Calculated properties

compound & symmetry & case & theory & remark & result \\
\hline
monoclinic HfO2 & P21/c & interstitial H, net spin 1 μB at charge 0 and 0 μB at charge -1 & HISS & one charge is never the lowest (negative U); such values missed their lab check & relaxation energy in charge state 0, from the equilibrium geometry of charge state -1 1.87 eV; relaxation energy in charge state -1, from the equilibrium geometry of charge state 0 2.13 eV \\
β-Si₃N₄ & - & P atom occupying a N lattice site (P_N), on N bonded to 3 Si at 1.74 Å on average, magnetization 1 μB per cell at charge +1 and 0 μB per cell at charge 0, not the lowest-energy form at charge +1 & HISS & one charge is never the lowest (negative U); such values missed their lab check & relaxation energy in charge state +1, from the equilibrium geometry of charge state 0 1.15 eV; relaxation energy in charge state 0, from the equilibrium geometry of charge state +1 1.07 eV \\